Simulation summary

1. Ba2BiTaO6 in C2/m: MACE-MPA-0+D3(BJ) (machine-learned potential) bulk modulus 134 GPa
2. Ag3 Cl4 Li1 in P-43m: CHGNet 0.3.0 (machine-learned potential) volume 26.1 Å³/atom
3. InGa5N6 in Cm, +3% uniaxial strain along [001]: r2SCAN meta-GGA theoretical smallest direct gap 1.351 eV
4. defect chalcopyrite HgGa2Se4 in I-4, +2% biaxial strain in the (001) plane: GGA-PBEsol hole mass (harmonic mean over directions) 0.221 m_e, energy relative to the unstrained cell 2.245 meV/atom, mean in-plane stress, positive in tension 0.762 GPa